Formula, Symmetry, Functional, Result
Mg2Hg4SeS5, Cm, rSCAN, hole effective mass (harmonic mean over directions) 0.274 m0
Pd4GeSi, P4/mmm, AM05, volume per atom 15.6 Å3/atom